{"compound": "Ge2 Pd1 Pt1 Ti2", "space_group": "#115", "method": "PET-OMat-S (machine-learned potential)", "enthalpy of mixing ΔH_mix from the F-43m end members TiPtGe and TiPdGe [meV atom⁻¹]": 1.032}